## KCaSiO₄H [P2₁]
r²SCAN shifted to the HSE06 gap results
E_onset (direct absorption, α = 1/μm): 7.04 eV
calculated onset–gap separation (E_onset − E_gap): 0.91 eV
E_onset (direct absorption, α = 10/μm): 7.60 eV
direct absorption coefficient at 589 nm: 0.00 per μm
ideal PCE at 0.5 μm absorber thickness (direct transitions only): 0.0 %

## C4H18Cl4MnN8O4 [P21/c]
r²SCAN+rVV10 shifted to the HSE06 gap results
E_onset (direct absorption, α = 1/μm): 6.40 eV
calculated onset–gap separation (E_onset − E_gap): 1.67 eV
E_onset (direct absorption, α = 10/μm): 6.77 eV
direct absorption coefficient at 589 nm: 0.00 per μm
ideal PCE at 0.5 μm absorber thickness (direct transitions only): 0.0 %